Calculated properties

Crystal	Symmetry	System	Theory	Remark	Result
hafnium tungsten titanium oxide HfWTi₂O₈	P4̄m2	+2% (110) biaxial strain	PBEsol	-	maximum atom-resolved spin moment 0.498 Bohr magnetons
Li2MgPb	Fm-3m	-	PBEsol	-	DOS within ~0.2 eV of EF 0.251 states/eV per atom; mean Fermi velocity ⟨vF⟩ 8.592 10⁵ m/s
hafnium tantalum selenide HfTaSe₄	P2/m	-	PBE+D3(BJ)	-	formation energy -1.04 eV atom⁻¹
ordered Ge₀.₂₅Si₀.₇₅	P4̄m2	-	LDA	-	lowest Γ-point phonon frequency excluding acoustic modes (imaginary reported as negative) 122.9 cm-1
příbramite (CuSbSe₂)	Pnma	-2% (010) biaxial strain	PET-OMAD-S (machine-learned potential)	-	elastic strain energy 4.058 meV/atom; mean biaxial stress (tension positive) -1.349 GPa
copper gallium oxide CuGaO₂	I4mm	pressure: 4 GPa	r2SCAN+D3(BJ)	doubtful: the average over energy may be far from the value at the Fermi level itself, and can even change the other way	DOS within ~0.2 eV of EF 0.424 states/eV per atom
titanium platinum selenide TiPt₂Se₆	P3̄m1	-	HSE06	-	calculated Eg 0.00 eV
InGaN2	P-4m2	+4.5% uniaxial strain along [001]	r2SCAN	-	elastic strain energy 11.42 meV/atom; axial stress under uniaxial loading (tensile positive) 6.630 GPa
Ni-Mg-Zn compound NiMgZn₂	P4/mmm	with the lattice vectors of NiHgZn₂	revTPSS	-	DOS within ~0.2 eV of EF 0.471 states/eV per atom
Cd₂PbSSe₂	P3̄m1	+2.4% (0001) biaxial strain	PBE	-	strain along the (0001) plane normal -2.271 %
strontium hafnium tantalum oxide SrHfTa₂O₈	Cm	-	PBEsol	-	unit-cell edge length a 15.08 Å; length of lattice vector b 3.865 Å; c 5.594 Å; mass per unit volume 7.753 g/cm3; mean nearest-neighbour (NN) spacing 1.979 Å; ∠(a, c) of the conventional cell 96.64 deg
GeReS2Se2	P3m1	-	RPBE	-	net magnetization 0.13 μB per atom
strontium lanthanum cobalt oxide Sr₃LaCoO₆	R3̄c	-	r2SCAN	-	net magnetization 0.00 μB per atom
AuLiAsCl	Pmmn	-	r2SCAN+SOC	doubtful: the k-mesh, or the interpolation on it, may be too coarse	DOS within ~0.2 eV of EF 0.132 states/eV per atom
indium gallium aluminum nitride InGa₂Al₅N₈	P4̄2m	-1% (001) biaxial strain	PBE	-	conduction-band effective mass 0.24 m0
WSSe	P3̄m1	uniaxial strain ε = +1% along [112̄0]	GFN1-xTB (tight binding)	-	V/N 18.1 Å3/atom